Formula & Case & Theory & Remark & Result \\
\hline
3C-carborundum & Ta in an interstitial position (Ta$_{\mathrm{i}}$) & HSE06 hybrid DFT & - & minimum Ta–C interatomic distance in charge state +5 1.96 Å; minimum Ta–C interatomic distance in charge state +4 1.96 Å; minimum Ta–C interatomic distance in charge state +3 1.87 Å; minimum Ta–C interatomic distance in charge state +2 1.91 Å; minimum Ta–C interatomic distance in charge state +1 1.89 Å; minimum Ta–C interatomic distance in charge state 0 1.89 Å \\
reduced-density amorphous InGaZnO$_{4}$ (ρ = 5.24 g cm⁻³) & O atom (bonded to 1 Ga and 2 Zn at 1.85 to 1.99 Å), quenched structure 3, no defects & HSE06 on r2SCAN geometries & such values missed their lab check; a learned potential made the glass & NQCC C_Q for ¹⁷O 5.22 MHz \\
α-cristobalite SiO$_{2}$(101) with 4.9 Q3 silanols per nm² & etch step (*O)SiF3 + H2O(g) → *OH + SiF3(OH)(g) (H2O breaking the last Si-O back bond; once the site has reacted with 2 HF), lateral cell area of 1.63 nm² & r2SCAN+rVV10 & not checked against measurements & ΔE$_{ads}$ before reaction (negative if bound) -0.70 eV; E$_{rxn}$, isolated reactants to isolated products 0.18 eV; reaction energy from the separated reactants to the adsorbed products, before desorption -0.33 eV; E$_{des}$ of the gaseous product 0.51 eV \\
bimolecular oxidative-addition reaction between PtCl₂(CO)(g) and H₂O(g) producing PtH(OH)Cl₂(CO)(g) & - & ωB97X-D3(BJ) & - & q(Pt) (Hirshfeld, product) 0.54 e \\
Cu$_{2}$O(100) with 5.6 bridging OH/nm² (model of native copper oxide) & tricarbonyl(trimethylenemethane)ruthenium adsorbed on a full inhibitor layer of ethanol (bound by EtOH + OH* → C2H5O* + H2O; 5.6 per nm²), less one molecule per cell,, lateral cell area: 1.43 nm² & transition-state theory on rev-vdW-DF2//r2SCAN+rVV10 & not checked against measurements; with estimated vibrations & log10 k$_{des}$ (k$_{des}$ in s⁻¹) for desorption of the intact molecule at 150 °C 12.3 \\
clean Cu(111) & reaction Mo(NMe2)4 → Mo(NMe2)3* + NMe2* (Mo(NMe2)4 = tetrakis(dimethylamido)molybdenum), 0.88 nm² supercell, gas pressure 10 Pa & transition-state theory on r2SCAN+rVV10 & this method missed its lab check on sticking probabilities; crowded by its periodic images; the product can fall back, so it assumes a further step that takes 1 s; the saddle may be that of another motion & log10(r$_{net}$ / s⁻¹) per site at 150 °C, competing reactions neglected 2.7; log10(r$_{net}$ / s⁻¹) per site at 250 °C, competing reactions neglected 1.9; log10(r$_{net}$ / s⁻¹) per site at 350 °C, competing reactions neglected -0.9; log10(r$_{net}$ / s⁻¹) per site at 450 °C, competing reactions neglected -2.9 \\
interstitial O in a stack of amorphous SiO2 between TiN(001) electrodes with 1.7 more O per nm² & 6.3 Å from the electrode's outer plane at interface 1, in the amorphous SiO2, 8.6×10¹³ per cm² & LAK & one site in one model & charge state at the electrode Fermi level -1 e; defect-induced gain in Bader electrons of the electrode -0.49; Bader charge of the O atom -0.92 e \\
dissociative electron capture by gaseous TaClBr$_{2}$ to give TaClBr⁻ and atomic bromine & - & B2GP-PLYP-D3(BJ)//ωB97X-D3(BJ) & not checked against measurements; a ground state's spin is unsure & 0 K thermochemical limit for the reaction 2.55 eV \\